DFT results

With optB88-vdW, we obtain for Mo2S3Te5W2 [#6] (uniaxial strain ∥ [100]: -0.75%) a hole mass (harmonic mean over directions) of 2.042 m_e, an energy relative to the unstrained cell of 0.574 meV/atom and a uniaxial stress, positive in tension of -1.004 GPa.